Calculations on a Ga atom (bonded to 4 O at 1.82 to 1.93 Å) in low-density amorphous InGaZnO4 (5.53 g/cm³) (quenched sample no. 8, free of defects) with LAK on r²SCAN geometries (remark: such values missed their lab check; a learned potential made the glass; the sign means little, as η is near 1) yield a ⁷¹Ga QCC (C_Q) of 22.5 MHz.
With HSE06 on r²SCAN geometries, we obtain for a Ga atom (bonded to 6 O; 3.44 Å from the defect) at an O vacancy holding two H (charge 0; as two H on metals; the missing O was bonded to 1 In and 3 Ga; nearest metals Ga at 2.1 Å, Ga at 2.1 Å, In at 2.3 Å, Ga at 2.8 Å and In at 3.5 Å) in non-crystalline In-Ga oxide of metal composition In:Ga = 1:5 (remark: such values missed their lab check; a learned potential made the glass) a ⁷¹Ga QCC (C_Q) of 12.7 MHz.
Calculations on a Ga atom (neighbours O at 1.83, 1.85, 1.88 and 1.88 Å; nearest metal Ga at 2.87 Å; 2.8 Å from the defect) at interstitial H (charge +1; as a hydroxyl; nearest metals Ga at 2.4 Å, In at 2.7 Å, Ga at 2.8 Å, Ga at 3.0 Å and In at 3.2 Å) in non-crystalline In-Ga oxide of metal composition In:Ga = 2:1 with LAK on r²SCAN geometries (remark: such values missed their lab check; a learned potential made the glass) yield a ⁷¹Ga QCC (C_Q) of -14.5 MHz and an asymmetry parameter of the nuclear quadrupole interaction of 0.42.
Calculations on a Ga atom (bonded to 4 O at 1.80 to 1.90 Å) in non-crystalline Ga-Zn oxide of metal composition Ga:Zn = 2:1 (quenched sample no. 1, free of defects) with DFT-r2SCAN (remark: such values missed their lab check; a learned potential made the glass) yield a ⁷¹Ga QCC (C_Q) of -23.0 MHz and an asymmetry parameter of the nuclear quadrupole interaction of 0.34.
Calculations on a Ga atom (bonded to 4 O at 1.80 to 1.94 Å) in amorphous 3:1:1 indium-gallium-zinc oxide (quenched sample no. 2, free of defects) with r²SCAN with semicore states (remark: such values missed their lab check; a learned potential made the glass) yield a ⁷¹Ga QCC (C_Q) of 26.9 MHz.
Calculations on a Ga atom (bonded to 4 O at 1.82 to 1.90 Å) in amorphous 1:4:1 indium-gallium-zinc oxide (quenched sample no. 2, free of defects) with LAK on r²SCAN geometries (remark: such values missed their lab check; a learned potential made the glass) yield a ⁷¹Ga QCC (C_Q) of 15.5 MHz.
With LAK on r²SCAN geometries, we obtain for a Ga atom (bonded to 4 O at 1.81 to 1.91 Å) in non-crystalline Ga-Zn oxide of metal composition Ga:Zn = 1:1 (quenched sample no. 1, free of defects) (remark: such values missed their lab check; a learned potential made the glass) a ⁷¹Ga QCC (C_Q) of 20.3 MHz.
Calculations on a Ga atom (bonded to 4 O; 3.16 Å from the defect) at an O vacancy (charge +2; the missing O was bonded to 2 In and 1 Ga; nearest metals In at 2.4 Å, Ga at 2.6 Å, Ga at 2.8 Å, In at 3.0 Å and Ga at 3.2 Å) in amorphous 1:2:1 indium-gallium-zinc oxide with LAK on r²SCAN geometries (remark: such values missed their lab check; a learned potential made the glass) yield a ⁷¹Ga QCC (C_Q) of -9.4 MHz.
Calculations on a Ga atom (bonded to 5 O; to 4 O without the defect; 2.45 Å from the defect) at an O vacancy holding two H (charge +2; as one H on metal and a hydroxyl; the missing O was bonded to 2 In and 1 Ga; nearest metals In at 2.1 Å, In at 2.4 Å, Ga at 2.4 Å, Ga at 3.2 Å and Zn at 3.5 Å) in amorphous 3:1:2 indium-gallium-zinc oxide with HSE06 on r²SCAN geometries (remark: such values missed their lab check; a learned potential made the glass) yield a ⁷¹Ga QCC (C_Q) of -18.9 MHz.
Calculations on a Ga atom (bonded to 4 O at 1.80 to 1.89 Å) (the higher in coupling of 2 such) in non-crystalline Ga-Zn oxide of metal composition Ga:Zn = 5:1 (quenched sample no. 2, free of defects) with r²SCAN with semicore states (remark: such values missed their lab check; a learned potential made the glass) yield a ⁷¹Ga QCC (C_Q) of -16.3 MHz.
With LAK on r²SCAN geometries, we obtain for a Ga atom (bonded to 4 O at 1.82 to 1.89 Å) (the lower in coupling of 2 such) in amorphous In-Ga-Zn oxide (In:Ga:Zn = 2:2:1) (defect-free, quenched sample 4) (remark: such values missed their lab check; a learned potential made the glass) a ⁷¹Ga QCC (C_Q) of 9.8 MHz.
With HSE06 on r²SCAN geometries, we obtain for a Ga atom (bonded to 4 O; 3.10 Å from the defect) at interstitial H (charge -1; as a hydroxyl; nearest metals Zn at 2.5 Å, In at 2.6 Å, Ga at 2.6 Å, Zn at 2.6 Å and Zn at 2.7 Å) in amorphous In-Ga-Zn oxide (In:Ga:Zn = 2:1:2) (remark: such values missed their lab check; a learned potential made the glass; it may ionize in a larger cell; metals trap two of the electrons, and in HSE06 such forms are almost never as stable as charge +1; the sign means little, as η is near 1) a ⁷¹Ga QCC (C_Q) of -14.2 MHz.
Calculations on a Ga atom (bonded to 4 O; 3.18 Å from the defect) at interstitial H (charge -1; as H on metal; nearest metals Ga at 1.6 Å, Ga at 2.2 Å, Ga at 2.5 Å, Ga at 2.6 Å and Ga at 3.2 Å) in Ga2O3 in the amorphous phase with DFT-r2SCAN (remark: such values missed their lab check; a learned potential made the glass; usually not the lowest form at this charge; includes a lasting rearrangement of the glass; the sign means little, as η is near 1) yield a ⁷¹Ga QCC (C_Q) of -30.3 MHz and an asymmetry parameter of the nuclear quadrupole interaction of 0.96.
Calculations on a Ga atom (bonded to 4 O at 1.85 to 1.88 Å) in amorphous 1:3:6 indium-gallium-zinc oxide (quenched sample no. 3, free of defects) with HSE06 on r²SCAN geometries (remark: such values missed their lab check; a learned potential made the glass) yield a ⁷¹Ga QCC (C_Q) of 18.5 MHz.
With HSE06 on r²SCAN geometries, we obtain for a Ga atom (bonded to 4 O at 1.80 to 1.92 Å) in amorphous 1:3:2 indium-gallium-zinc oxide (quenched sample no. 2, free of defects) (remark: such values missed their lab check; a learned potential made the glass) a ⁷¹Ga QCC (C_Q) of -20.7 MHz.
Calculations on a Ga atom (bonded to 4 O at 1.82 to 1.98 Å) in non-crystalline In-Ga oxide of metal composition In:Ga = 3:1 (quenched sample no. 1, free of defects) with r²SCAN with semicore states (remark: such values missed their lab check; a learned potential made the glass) yield a ⁷¹Ga QCC (C_Q) of 23.0 MHz.